Calculated properties

theta-Al2O3 in C2/m, neutral O vacancy (site 2 of 3), 30-atom cell | PBE0@PBE | calculated maximum gap around the Fermi energy: 5.346 eV | calculated highest occupied to lowest unoccupied eigenvalue gap: 5.346 eV; vs measured: undoped Al2O3 (θ, C2/m): band gap = 7.4 eV
CdHgSSe in R3m, neutral vacant S site, under -3% of biaxial strain in the (0001) plane (on the ordered crystal's own axes), 28-atom cell | DFT-PBE | calculated maximum gap around the Fermi energy: 0.812 eV | calculated highest occupied to lowest unoccupied eigenvalue gap: 0.812 eV
K₂ZrO₃ in Pnma, Ca-on-K substitution, 1 in 8 | DFT-PBEsol | calculated maximum gap around the Fermi energy: 3.131 eV | calculated highest occupied to lowest unoccupied eigenvalue gap: 0.000 eV
Sr₃BPO₃ in P6₃/mmc | HSEsol | calculated maximum gap around the Fermi energy: 2.830 eV | calculated highest occupied to lowest unoccupied eigenvalue gap: 2.830 eV
layered hexagonal AlN | B3LYP | calculated maximum gap around the Fermi energy: 5.137 eV | calculated highest occupied to lowest unoccupied eigenvalue gap: 5.137 eV; vs measured: AlN (P63mc): band gap = 6.23 eV (300 K)
Mg₂GeO₄ in P3̄m1 | SCAN | calculated maximum gap around the Fermi energy: 3.837 eV | calculated highest occupied to lowest unoccupied eigenvalue gap: 3.837 eV; vs measured: Mg2GeO4 (spinel, Fd-3m): optical gap = 5.1 eV (film, spectroscopic ellipsometry)
Sc₂InGa₃N₆ in Pm, Al-on-Ga substitution (site 3 of 3), 1 in 6 | DFT-HSE06 | calculated maximum gap around the Fermi energy: 2.025 eV | calculated highest occupied to lowest unoccupied eigenvalue gap: 2.025 eV
ordered Ge₀.₂₅Si₀.₇₅O₂ in Immm, Al-on-Si substitution (site 2 of 2), 1 in 9 | DFT-r2SCAN | calculated maximum gap around the Fermi energy: 4.248 eV | calculated highest occupied to lowest unoccupied eigenvalue gap: 0.000 eV